Simulation summary

According to SevenNet-0 (machine-learned potential), B3GaN4 in P3m1 has a formation enthalpy of -0.73 eV/atom.
At the TM level, Ag3SO4F in P-43m shows a formation enthalpy of -0.91 eV/atom.
At the GGA-PBEsol level, AlZn2Au in I-4m2 shows a formation enthalpy of -0.13 eV/atom.
At the optB88-vdW level, SnGaMg6 in P4/mmm shows a formation enthalpy of -0.11 eV/atom.
At the GGA-PBEsol level, KCsS in R-3m shows a formation enthalpy of -1.06 eV/atom.
At the BEEF-vdW level, K2InLiTeSe in I212121 (remark: doubtful: it includes the strain energy of another functional's geometry) shows a formation enthalpy of -0.81 eV/atom.
At the PET-OMAD-S (machine-learned potential) level, Ag3Na2KSbP in R3m shows a formation enthalpy of -0.28 eV/atom.
At the PET-MAD-S 1.6 (machine-learned potential) level, W10ScY in C2/m shows a formation enthalpy of 0.18 eV/atom.
According to r²SCAN+D3(BJ), ZnGa2SiO6 in P-3m1 has a formation enthalpy of -1.99 eV/atom.
At the rVV10 level, SnPbGe2Te6 in P312 shows a formation enthalpy of -0.13 eV/atom.
According to HSE, AlW3Zr2 in R-3m (remark: doubtful: it includes the strain energy of another functional's geometry) has a formation enthalpy of -0.14 eV/atom.
According to GGA-PBEsol, CdCaOTe in P63mc has a formation enthalpy of -1.45 eV/atom.
When WSe2 (P63/mmc) is measured, the formation enthalpy is -185.5 kJ/mol (powder, 298.15 K, fluorine combustion calorimetry). According to RPA@r²SCAN, 2H-WSe2 in P63/mmc has a formation enthalpy of -0.63 eV/atom.
At the GGA-PBEsol level, Y2ScInN4 in P4mm shows a formation enthalpy of -1.38 eV/atom.
According to optB88-vdW, In3AlNAs3 in Cm (remark: doubtful: it includes the strain energy of another functional's geometry) has a formation enthalpy of -0.19 eV/atom.
According to GGA-PBEsol, Hf5Au in Cmmm has a formation enthalpy of -0.14 eV/atom.
At the r²SCAN level, Zr2IrPtCu2Al2 in P-4m2 shows a formation enthalpy of -0.75 eV/atom.
According to r²SCAN, Ga5AlPN5 in P3m1 has a formation enthalpy of -0.62 eV/atom.
According to MACE-MPA-0 (machine-learned potential), Al3Cu2Co in C2/m has a formation enthalpy of -0.33 eV/atom.
At the DFT-LDA level, ordered Cs0.5K0.5F in R-3m shows a formation enthalpy of -2.86 eV/atom.
At the r²SCAN level, Ga5P4As in R3m shows a formation enthalpy of -0.51 eV/atom.
According to r²SCAN+SOC, ZrZnAg in I4mm has a formation enthalpy of -0.13 eV/atom.
At the GGA-PBEsol level, L12 NiAu3 shows a formation enthalpy of 0.08 eV/atom.
At the GGA-PBEsol level, Ca2K2PAs in P4mm shows a formation enthalpy of -0.82 eV/atom.